DFT results

At the r²SCAN level, tetragonal Ni3Be (P4/mmm) (remark: the magnetic order is undecided) shows a maximum on-site magnetic moment of 0.74 μ_B, a volume magnetization μ0M of 0.00 T, a spin polarization ratio at the Fermi energy (absolute value) of 0.0 % and an energy advantage of parallel spin alignment over the best alternative arrangement of -4 meV per magnetic atom.